| Compound | Space group | Method | Remark | Energy of mixing from Sr2CaSnTe4 and Sr2CaSnSe4 in the P2/m structure [meV/atom] |
|---|---|---|---|---|
| monoclinic SnCaSr$_{2}$TeSe$_{3}$ | Pm, #6 | DFT-HSE06 | doubtful: it includes the strain energy of another functional's geometry | 21.22 |